Computed values

compound	system	theory	remark	result
gas-phase DEA reaction Ti(O)H<sub>2</sub> + e⁻ → TiH<sub>2</sub>⁻ + O	-	r²SCAN-D4//ωB97X-D3(BJ)	not checked against measurements; a ground state's spin is unsure	thermochemical onset at 0 K 6.52 eV
monoclinic Ga<sub>2</sub>O<sub>3</sub>	Co<sub>Ga</sub>, charge -1, spin 3/2, on the Ga site with 6 O at a mean 2.00 Å, about Cs symmetry, nucleus: O with 2 Ga at 1.80 to 1.89 Å and 1 Co at 2.05 Å, 2.05 Å from the atom with the most spin, mean of 2 alike	DD-PBE0 on HSE06 geometries	-	isotropic ¹⁷O hyperfine constant A<sub>iso</sub> -14.3 MHz; electron–nuclear dipolar coupling constant T for ¹⁷O (A∥ = A<sub>iso</sub> + 2T) -2.62 MHz; net spin within the atom's Voronoi cell 0.042 electrons
amorphous InGaZnO<sub>4</sub> with a surface OH density of 6.9 nm⁻²	surface Zn atom (bonded to 3 O, and to F of the adsorbate; 1.2 Å below the adsorbate-free surface's top heavy atom) beside reacted MoF6 (turned into F6MoO (with O from the slab, on In and Zn)), coverage 0.86 per nm²	r²SCAN on r²SCAN+rVV10 geometries	one small patch, and a learned potential made the glass; the surface is metastable, as it has a lower form; other products may be lower	atoms-in-molecules (AIM) charge on Zn in the ground state 1.34 e; Bader charge of Zn with the core hole (hole charge included) 1.94 e
gas-phase dissociative ionization e⁻ + GeH2(thf) → GeH2 + THF⁺ + 2 e⁻	thf: tetrahydrofuran	r²SCAN-D4//ωB97X-D3(BJ)	not checked against measurements	thermochemical onset at 0 K 9.76 eV
decomposition of surface-bound NHNH to 2 surface-bound NH fragments on the Ni(111) facet	-	harmonic transition-state theory on optB88-vdW//rev-vdW-DF2	the same calculation in rev-vdW-DF2 missed its lab check on barriers	log10 of the forward rate coefficient in s⁻¹ at 200 °C 8.9; log10 of the forward rate coefficient in s⁻¹ at 300 °C 9.7; log10 of the forward rate coefficient in s⁻¹ at 400 °C 10.2; log10 of the backward rate constant in site⁻¹ s⁻¹ at 300 °C and unit coverages -6.5; log10 of the reactive sticking probability at 300 °C 0.0
4H-SiC	Ti<sub>Si</sub>-V<sub>C</sub> associate, 4H polytype, charge +1, spin 1/2, on the hexagonal site of C and the quasi-cubic site of Si, about Cs symmetry, nucleus: Si with 4 C at 1.89 to 1.91 Å, 3.37 Å from the atom with the most spin	PBEsol on HSE06 geometries	the isotropic part lacks core polarization	²⁹Si a<sub>iso</sub> -12.0 MHz; b(²⁹Si) (A∥ = a + 2b) -0.75 MHz
the gas-phase reaction InH2(hmds) → InH2 + hmds	hmds: bis(trimethylsilyl)amido	PBE0-D3(BJ)	not checked against measurements	ΔH<sub>diss</sub>(298 K) of the bond 329.8 kJ/mol; reaction entropy ΔS<sub>r</sub> (298 K, 1 bar) 185 J/(mol K)
[Co(C<sub>2</sub>H<sub>8</sub>N<sub>2</sub>)(OH)(H<sub>2</sub>O)<sub>2</sub>]+ (solvent: water)	trigonal bipyramidal, quartet, ligand bound by 2 amine N; ligand, in any protonation state: ethylenediamine	ωB97M-V/SMD//B3LYP-D4 with no outer waters	-	orbital energy of the HOMO -9.246 eV; E<sub>LUMO</sub> (possibly a diffuse state) 0.668 eV; implicit solvation energy -315.0 kJ/mol; magnitude of the dipole moment with the center of mass as origin 7.53 D